{"formula": "In3AlAs4", "sg": "P-43m", "case": "P on As's site, an ordered alloy", "xc": "r2SCAN+rVV10", "Bader charge on P for defect charge state q = 0 [e]": -1.27}
{"formula": "hydrogenated amorphous silicon carbonitride (SiCN:H) with 39% H (modelled as Si36N22C28H54)", "case": "reaction Si-CH3 + HBr → Si-Br + CH4 of one molecule with one Si-CH3 bond, at one 1.86 Å bond picked as typical, with the attacked Si bonded to 2 N and 2 C, and the leaving C to 3 H and 1 Si at angles of 110°, 110° and 113° to the bond", "xc": "r2SCAN+rVV10", "remark": "the glass is a bond-switching model; the highest of 2 saddles", "calculated transition-state band gap at Γ [eV]": 3.99}
{"formula": "a-Ga-Zn-O (cation ratio Ga:Zn = 5:1)", "case": "Zn atom (bonded to 4 O; 2.94 Å from the defect) at an O vacancy holding one H (charge +1; as H on metal; the missing O was bonded to 3 Ga; nearest metals Ga at 2.0 Å, Ga at 2.4 Å, Ga at 2.5 Å, Ga at 3.1 Å and Zn at 3.5 Å)", "xc": "DFT-r2SCAN", "remark": "not checked against measurements; a learned potential made the glass; without the cell's charged background, about 0.2 eV higher per unit of positive charge; with the core hole its sign may differ", "initial-state zinc 1s core-electron binding energy minus its mean value in the film without defects [eV]": 0.33, "initial-state ΔBE(Zn 1s) vs. the same atom without the defect [eV]": -0.06}
{"formula": "reaction Al(EtCp)(CH3)* → Al(EtCp)* + CH3* on Al-terminated RuAl(100)", "xc": "rev-vdW-DF2", "Al-C bond length in the transition state (breaking bond) [Å]": 3.69, "magnitude of the TS imaginary frequency with the slab atoms held fixed [cm-1]": 228, "net atomic Bader charges summed over the adsorbate in the transition state [e]": -1.34, "ΔE_ZPE‡ for the forward reaction [eV]": -0.07}
{"formula": "gas-phase reaction PdCp(allyl) + NH3 → PdCp(NH2) + propene", "xc": "r2SCAN-D4//PBE0-D3(BJ)", "remark": "not checked against measurements; the saddle lies below the separated products; the barrier from the reactants' complex may be much higher", "single-step enthalpy barrier at 298 K from separated reactants [kJ/mol]": 76.8}
{"formula": "gaseous GaHMe", "case": "name: hydrido(methyl)gallium", "xc": "ωB97X-D3(BJ)", "centre-to-ligand Ga–H distance [Å]": 1.598, "gallium–carbon distance [Å]": 1.987, "C–Ga–H interatomic angle [deg]": 119}
{"formula": "BN", "sg": "F-43m", "case": "C on N's site next to O on N's site, charge 0, atom: C with 4 B at 1.52 to 1.57 Å, part of the defect", "xc": "r2SCAN ΔSCF", "remark": "such values missed their lab check", "C 1s XPS chemical shift vs. C on the N site (q = -1) [eV]": 0.89, "initial-state component of the C 1s XPS chemical shift, referenced to carbon substituting for nitrogen in the -1 charge state [eV]": 0.87, "core-hole screening contribution to the C 1s binding-energy shift with respect to substitutional C_N with charge -1 [eV]": 0.02}
{"formula": "(20-25) twin boundary in WC-type WC", "xc": "DFT-r2SCAN", "remark": "not checked against measurements; a lower structure may exist", "grain boundary energy [J/m²]": 2.906, "excess volume per area, ΔV/A [Å]": 0.15}
{"formula": "Ge-I", "case": "point defect Br_Ge, with the pure elements as reservoirs", "xc": "DFT-HSE06", "remark": "an unsure finite-size correction; not checked against measurements", "energy of defect formation with the Fermi level at the gap centre [eV]": 2.88, "defect charge state q (E_F at midgap) [e]": 1, "formation energy at the VBM for charge state +2 [eV]": 2.41, "formation energy at the VBM for charge state +1 [eV]": 2.50, "formation energy at the VBM for charge state 0 [eV]": 2.95}
{"formula": "clean NiAl(110) surface", "case": "surface Ni atom (bonded to 6 Al and 4 Ni, and to Ta of the adsorbate; 0.1 Å below the adsorbate-free surface's top heavy atom) beside intact adsorbed TaCl5, coverage 1.08 per nm²", "xc": "PBEsol ΔSCF on r2SCAN+rVV10 geometries", "remark": "its lab check passed, but had no case like this", "Ni 2p3/2 binding energy (referenced to the Fermi level, calibrated to one measured line) [eV]": 853.33, "Ni 2p3/2 core-level shift with respect to the substrate line [eV]": 0.46}
{"formula": "the gas-phase ion-pair formation e⁻ + COCl2 → CCl2⁺ + O⁻ + e⁻", "xc": "ωB97M-V//ωB97X-D3(BJ)", "remark": "not checked against measurements", "0 K thermochemical threshold energy [eV]": 14.87}
{"formula": "amorphous phase of In-Ga-Zn-O with 2:1:1 cation stoichiometry", "case": "O atom (neighbours Ga at 1.83 Å (which has 4 O), Ga at 1.92 Å (4 O), Zn at 2.02 Å (4 O), Zn at 2.03 Å (4 O); 2.63 Å from the defect) at an O vacancy holding two H (charge 0; as two H on metals; the missing O was bonded to 2 Ga and 1 Zn; nearest metals Ga at 1.9 Å, Zn at 1.9 Å, Ga at 2.2 Å, Ga at 2.8 Å and In at 3.6 Å)", "xc": "r2SCAN ΔSCF", "remark": "not checked against measurements; a learned potential made the glass; includes a lasting rearrangement of the glass", "O 1s core-level binding energy shift relative to the O average in the defect-free film [eV]": 0.18}
{"formula": "a free-standing (101) film of 5 cation layers cut from tetragonal (P42/nmc) Hf0.5Zr0.5O2", "case": "indexed on a 3.6 × 3.6 × 5.2 Å cell, Hf and Zr in alternate planes, with 1 HF taken up on each face per 45 Å² cell", "xc": "r2SCAN+rVV10", "remark": "not checked against measurements; sensitive to the arrangement of H", "distance between cation planes 1 and 2, counting from the side with the higher vacuum potential [Å]": 2.917, "distance between cation planes 2 and 3, counting from the side with the higher vacuum potential [Å]": 2.947, "distance between cation planes 3 and 4, counting from the side with the higher vacuum potential [Å]": 2.944, "distance between cation planes 4 and 5, counting from the side with the higher vacuum potential [Å]": 2.927}
{"formula": "polar orthorhombic (Pca21) HfO2 with Zr on 50% of the cation sites, with the dopants filling adjacent cation planes in turn, normal to the polar phase's c axis", "case": "stress-free, Hf16Zr16O64 cell, lowest unconstrained path found for polarization reversal in 32 formula units", "xc": "DFT (LDA)", "remark": "not checked against measurements", "energy barrier for polarization reversal [meV per formula unit]": 56.0}
{"formula": "an adlayer of atomic H on Si-terminated Mo5Si3(110)", "case": "1.01 nm² cell", "xc": "optB88-vdW//rev-vdW-DF2", "remark": "not checked against measurements", "mean reaction energy per adsorbate for forming the adlayer from H2(g), at 1.0 nm⁻² [eV]": -0.52, "mean reaction energy per adsorbate for forming the adlayer from H2(g), at 4.0 nm⁻² [eV]": -0.42, "mean reaction energy per adsorbate for forming the adlayer from H2(g), at 6.0 nm⁻² [eV]": -0.34, "mean reaction energy per adsorbate for forming the adlayer from H2(g), at 8.0 nm⁻² [eV]": -0.29, "mean reaction energy per adsorbate for forming the adlayer from H2(g), at 9.9 nm⁻² [eV]": -0.24, "mean reaction energy per adsorbate for forming the adlayer from H2(g), at 11.9 nm⁻² [eV]": -0.20}
{"formula": "vacuum-separated ZrO2 (111) slab containing 5 cation planes and constructed from the non-centrosymmetric orthorhombic structure (space group Pca2_1)", "case": "polar axis c, with 1 NH3 taken up on each face per 46 Å² cell", "xc": "r2SCAN+rVV10", "remark": "not checked against measurements; sensitive to the arrangement of H; the k-mesh can miss a band edge", "ionisation potential at the positive polar surface [eV]": 4.41, "ionization potential of the negatively polarized surface [eV]": 5.82, "P+ surface electron affinity [eV]": 1.44, "P− surface electron affinity [eV]": 2.85, "calculated electronic band gap (counting any surface states) [eV]": 2.96}
{"formula": "aqueous equilibrium [NbO(OH)4(H2O)]⁻ + C6H8O7 ⇌ [Nb(C6H5O7)(OH)3]⁻ + 3 H2O", "case": "ligand, in any protonation state: citrate", "xc": "LC-ωPBE-D3(BJ)/SMD//B3LYP-D4 with no outer waters", "remark": "not checked against measurements, and ωB97M-V/SMD's mean absolute error on binding constants is 8.1 log units", "log10(K_eq) at T = 25 °C": 19.1}
{"formula": "bare Si(001)-2×1 surface", "case": "reaction Si2H6(g) → Si2H5* + H* (dissociative adsorption; Si2H5 goes to the P atom and H to the Si atom) at the two atoms of one dimer (bare Si and bare P), 2.36 nm² cell", "xc": "rev-vdW-DF2//r2SCAN+rVV10", "remark": "r2SCAN+rVV10 missed its lab check on barriers", "activation energy from the adsorbed state [eV]": 0.49, "ΔE_TS with reactants at infinite separation as reference [eV]": -0.05, "activation energy for the back reaction [eV]": 1.50, "overall barrier height, largest energy difference between any state and a later, higher one [eV]": 0.49}
{"formula": "gas-phase reaction BH2Br → BBr + H2", "xc": "transition-state theory on PBE0-D3(BJ) with Lindemann falloff", "remark": "the same calculation in ωB97M-V missed its lab check on main-group rates", "log10 of the pressure-dependent rate constant in s⁻¹ at 300 °C and 100 Pa of N2": -22.2}
{"formula": "(11-21) hexagonal NbSi2 surface", "sg": "#181", "case": "outer planes as cut: NbSi/Si/Si/NbSi at depths of 0.0/0.1/1.5/1.6 Å", "xc": "r2SCAN+rVV10//rev-vdW-DF2", "remark": "not checked against measurements", "surface energy [J/m²]": 2.81}
{"formula": "N2H4* + O* → NH2NH* + OH* on Ru(0001) (9.8 O/nm² precoverage)", "case": "1.02 nm² cell", "xc": "RPBE//rev-vdW-DF2", "remark": "the layer rearranges into a higher form than its reference, and a lower one may exist", "ΔE‡ from the separately adsorbed reactants [eV]": 0.93, "transition-state energy relative to the separately adsorbed products [eV]": 1.00, "TS energy shift, covered minus clean surface, gas-referenced [eV]": 1.14}
{"formula": "the gas-phase dissociative ionization e⁻ + HNCO → NCO⁺ + H + 2 e⁻", "case": "parent molecule: isocyanic acid", "xc": "ωB97M-V//ωB97X-D3(BJ)", "0 K thermochemical threshold energy [eV]": 16.37}
{"formula": "AlH(CH3)I_ads → Al(CH3)I_ads + H_ads on aluminum-terminated Al3Ti(110)", "xc": "harmonic transition-state theory on rev-vdW-DF2", "remark": "this method missed its lab check on barriers", "log10 of the forward rate coefficient in s⁻¹ at 200 °C": 9.7, "log10 of the forward rate coefficient in s⁻¹ at 300 °C": 10.3, "log10 of the forward rate coefficient in s⁻¹ at 400 °C": 10.8, "common logarithm of the rate constant of the back reaction in s⁻¹ per site, at 300 °C and unit coverages": 10.3, "log10 of the probability of reaction per surface impingement from the gas at 300 °C": 0.0}
{"formula": "reaction RuH2F2(g) + e⁻ → RuHF2⁺(g) + H⁻(g) + e⁻", "xc": "r2SCAN-D4//ωB97X-D3(BJ)", "remark": "not checked against measurements", "0 K thermochemical threshold energy [eV]": 12.16}